First-principles data

Mn3B4 (Immm) | r2SCAN | imaginary part of the interband dielectric function at 0.5 eV 57 | imaginary part of the interband dielectric function at 0.75 eV 40 | imaginary part of the interband dielectric function at 1 eV 31 | imaginary part of the interband dielectric function at 1.25 eV 26 | imaginary part of the interband dielectric function at 1.5 eV 24 | imaginary part of the interband dielectric function at 2 eV 20
YPt8Sb2 (C2/m) | r2SCAN | imaginary part of the interband dielectric function at 3 eV 14 | imaginary part of the interband dielectric function at 5 eV 8.2